Q: What does r2SCAN meta-GGA give for CaMg2As2 (space group P-3m1)?
A: The enthalpy of formation is -1.14 eV/atom.

Task: estimate the GGA-PBE result for ErRhBe (space group Pnma).
Answer: enthalpy of formation -0.63 eV/atom

Task: estimate the r2SCAN+U result for MnGeF8 (space group C2/c).
Answer: enthalpy of formation -2.49 eV/atom

Q: What does r2SCAN meta-GGA give for Mg2Ta7H11 (space group C2)?
A: The enthalpy of formation is -0.19 eV/atom.

Task: estimate the r2SCAN+U result for chiolite-type Na5Cr3F14.
Answer: enthalpy of formation -3.07 eV/atom

Q: What does r2SCAN meta-GGA give for ZnAl2Se4 (space group I-4)?
A: The enthalpy of formation is -0.99 eV/atom.

Task: estimate the r2SCAN meta-GGA result for Sc6Rh8Pt8Si7 (space group Fm-3m).
Answer: enthalpy of formation -1.02 eV/atom

Task: estimate the r2SCAN meta-GGA result for ZrOsBe (space group P-62m).
Answer: enthalpy of formation -0.50 eV/atom

Experiment gives Sr(OH)2(H2O) (Pmc21) a formation enthalpy of -302.3 kcal/mol (298 K).
Task: estimate the r2SCAN+rVV10 result for Sr(OH)2·H2O (space group Pc).
Answer: enthalpy of formation -1.65 eV/atom

Q: What does GGA-PBE give for VReRuGe (space group P4/nmm)?
A: The enthalpy of formation is -0.22 eV/atom.

Task: estimate the GGA-PBE result for RbFeS2 (space group C2/c).
Answer: enthalpy of formation -0.87 eV/atom

Task: estimate the r2SCAN+U result for MnNbO4 (space group C2/m).
Answer: enthalpy of formation -2.58 eV/atom

Task: estimate the DFT-LDA result for Na2H(BH4) (space group Pmc21).
Answer: enthalpy of formation -0.34 eV/atom

Task: estimate the r2SCAN meta-GGA result for BeHfO3 (space group R-3c).
Answer: enthalpy of formation -3.35 eV/atom

Q: What does r2SCAN meta-GGA give for K2CaSi4 (space group P21/m) (non-spin-polarized)?
A: The enthalpy of formation is -0.24 eV/atom.

Q: What does r2SCAN meta-GGA give for potassium tetrafluoroaurate (space group Cc)?
A: The enthalpy of formation is -1.92 eV/atom.